According to PBEsol, ordered Rb0.5Li0.5TaO3 (Pmm2, No. 25) (under uniaxial strain of +1% in the [100] direction) has a longest center-to-vertex distance in the Li coordination polyhedron of 2.092 Å and a mean transverse normal strain of -0.213 %.

At the PBEsol level, Li2Cu2NCl (Immm, No. 71) (+0.5% (010) biaxial strain) shows a longest center-to-vertex distance in the Li coordination polyhedron of 2.006 Å and a strain perpendicular to the (010) plane of -0.285 %.

At the PBEsol level, wurtz-stannite Li2CdSnS4 (+1.2% (001) biaxial strain) shows a longest center-to-vertex distance in the Li coordination polyhedron of 2.461 Å and a strain perpendicular to the (001) plane of -0.879 %.

At the PBEsol level, LiFePO4 (Pnma, No. 62) (+0.5% (001) biaxial strain) shows a longest center-to-vertex distance in the Li coordination polyhedron of 2.210 Å and a strain perpendicular to the (001) plane of -0.313 %.

At the PBEsol level, Cs4LiAgV2O8 (Cm, No. 8) (under uniaxial strain of -3% in the [100] direction) shows a longest center-to-vertex distance in the Li coordination polyhedron of 2.060 Å and a mean transverse normal strain of 1.039 %.

According to PBE, ordered LiAgSnSb1.5As0.5 (Fmm2, No. 42) (-2.4% (100) biaxial strain) has a longest center-to-vertex distance in the Li coordination polyhedron of 3.383 Å and a strain perpendicular to the (100) plane of 2.348 %.

At the PBEsol level, Li7Mn4CoO12 (C2) (+1% biaxial strain in the (001) plane) (remark: not the ground state) shows a longest center-to-vertex distance in the Li coordination polyhedron of 2.220 Å and a strain perpendicular to the (001) plane of -0.481 %.

At the PBEsol level, LiNbO3 (C2/m) (-0.5% uniaxial strain along [010]) shows a longest center-to-vertex distance in the Li coordination polyhedron of 2.078 Å and a mean transverse normal strain of 0.072 %.

According to r2SCAN, LiNb2O5 (Cmmm, No. 65) (under uniaxial strain of +2.25% in the [010] direction) has a longest center-to-vertex distance in the Li coordination polyhedron of 2.868 Å and a mean transverse normal strain of -0.318 %.

At the PBE level, Li3AlAs2Mo2O14 (P-1, No. 2) (under uniaxial strain of +2.4% in the [001] direction) shows a longest center-to-vertex distance in the Li coordination polyhedron of 2.451 Å and a mean transverse normal strain of -0.463 %.

At the PBEsol level, Cs2LiVO4 (Cmc21) shows a longest center-to-vertex distance in the Li coordination polyhedron of 2.058 Å.

At the PBEsol level, LiSbS2 (C2/c, No. 15) (-1% (100) biaxial strain) shows a longest center-to-vertex distance in the Li coordination polyhedron of 2.708 Å and a strain perpendicular to the (100) plane of 0.627 %.

According to PBEsol, LiTaO3 (Cmcm, No. 63) (-3% (100) biaxial strain) has a longest center-to-vertex distance in the Li coordination polyhedron of 2.112 Å and a strain perpendicular to the (100) plane of 2.640 %.

According to PBEsol, ordered Na0.5Li0.5GaSe2 (C222_1, No. 20) (under uniaxial strain of +0.5% in the [010] direction) has a longest center-to-vertex distance in the Li coordination polyhedron of 2.641 Å and a mean transverse normal strain of -0.118 %.